{"formula": "3R-ZrCl2", "sg": "R3m", "case": "temperature: 300 K", "xc": "r2SCAN+rVV10", "100 × F_cubic/F_harmonic at classical thermal displacements": 16, "Γ_4ph as a percentage of Γ_total for heat-carrying phonons": 4, "off-diagonal contribution to lattice thermal conductivity in percent": 0.00}